Computed values

theta-CuGa₂
functional: RPBE
remark: not checked against measurements
ρ₀λ product along a (constant mean free path approximation): 9.10 ×10⁻¹⁶ Ω m²
ρλ along the c axis at constant λ: 11.0 ×10⁻¹⁶ Ω m²
(ρ₀λ)_avg, average over transport directions, constant mean free path: 9.66 ×10⁻¹⁶ Ω m²

Heusler Pd₂ZrAl, geometry optimized at the r²SCAN level
functional: HSE06
remark: the lattice has imaginary phonons at 295 K in one or more functionals
product of bulk resistivity and electron mean free path, ρ₀λ, for constant mean free path: 11.5 ×10⁻¹⁶ Ω m²

Hf₃Al₃C₅ [P6₃/mmc, No. 194], geometry optimized at the r²SCAN level
functional: LAK
ρ₀λ product along a (constant mean free path approximation): 22.3 ×10⁻¹⁶ Ω m²
ρλ along the c axis at constant λ: 1690 ×10⁻¹⁶ Ω m²
product of bulk resistivity and electron mean free path ρ0λ (constant λ, conductivity averaged over directions): 33.2 ×10⁻¹⁶ Ω m²

L12 Pd₃Pb, geometry optimized at the r²SCAN level
functional: LAK
product of bulk resistivity and electron mean free path, ρ₀λ, for constant mean free path: 53.4 ×10⁻¹⁶ Ω m²

Nb₂CS MAX phase, geometry optimized at the r²SCAN level
functional: HSE06
ρ₀λ product along a (constant mean free path approximation): 9.17 ×10⁻¹⁶ Ω m²
ρλ along the c axis at constant λ: 33.3 ×10⁻¹⁶ Ω m²
product of bulk resistivity and electron mean free path ρ0λ (constant λ, conductivity averaged over directions): 12.1 ×10⁻¹⁶ Ω m²

ScRh₃ [Pm3̄m, No. 221], geometry optimized at the r²SCAN level
functional: r2SCAN
product of bulk resistivity and electron mean free path, ρ₀λ, for constant mean free path: 7.47 ×10⁻¹⁶ Ω m²

CaAu [Cmcm, No. 63], r2SCAN-optimized geometry with lattice parameters a < c < b
functional: LAK
ρ₀λ product along a (constant mean free path approximation): 19.9 ×10⁻¹⁶ Ω m²
b-axis ρ₀λ figure of merit in the constant-mean-free-path approximation: 15.7 ×10⁻¹⁶ Ω m²
ρλ along the c axis at constant λ: 10.1 ×10⁻¹⁶ Ω m²
product of bulk resistivity and electron mean free path ρ0λ (constant λ, conductivity averaged over directions): 14.1 ×10⁻¹⁶ Ω m²

pyrochlore bismuth iridate, geometry optimized at the r²SCAN level
functional: r2SCAN + SOC
product of bulk resistivity and electron mean free path, ρ₀λ, for constant mean free path: 32.8 ×10⁻¹⁶ Ω m²

Sc₆Pb₅ [Ibam, No. 72], r²SCAN geometry, c < a < b setting
functional: HSE06
ρ₀λ product along a (constant mean free path approximation): 43.8 ×10⁻¹⁶ Ω m²
b-axis ρ₀λ figure of merit in the constant-mean-free-path approximation: 43.4 ×10⁻¹⁶ Ω m²
ρλ along the c axis at constant λ: 44.5 ×10⁻¹⁶ Ω m²
product of bulk resistivity and electron mean free path ρ0λ (constant λ, conductivity averaged over directions): 43.9 ×10⁻¹⁶ Ω m²

LaPdSn₂ [Cmcm, No. 63], r2SCAN-optimized geometry with lattice parameters a < c < b
functional: r2SCAN + SOC
ρ₀λ product along a (constant mean free path approximation): 16.8 ×10⁻¹⁶ Ω m²
b-axis ρ₀λ figure of merit in the constant-mean-free-path approximation: 33.4 ×10⁻¹⁶ Ω m²
ρλ along the c axis at constant λ: 15.6 ×10⁻¹⁶ Ω m²
product of bulk resistivity and electron mean free path ρ0λ (constant λ, conductivity averaged over directions): 19.5 ×10⁻¹⁶ Ω m²

SrAu₂ [Imma, No. 74], structure optimized with r2SCAN, axes chosen so that c > b > a
functional: r2SCAN
ρ₀λ product along a (constant mean free path approximation): 16.3 ×10⁻¹⁶ Ω m²
b-axis ρ₀λ figure of merit in the constant-mean-free-path approximation: 27.7 ×10⁻¹⁶ Ω m²
ρλ along the c axis at constant λ: 17.9 ×10⁻¹⁶ Ω m²
product of bulk resistivity and electron mean free path ρ0λ (constant λ, conductivity averaged over directions): 19.6 ×10⁻¹⁶ Ω m²

Hf3Nb2Ga3 [P63/mcm], r2SCAN structure
functional: HSE06
ρ₀λ product along a (constant mean free path approximation): 34.8 ×10⁻¹⁶ Ω m²
ρλ along the c axis at constant λ: 27.6 ×10⁻¹⁶ Ω m²
product of bulk resistivity and electron mean free path ρ0λ (constant λ, conductivity averaged over directions): 32.0 ×10⁻¹⁶ Ω m²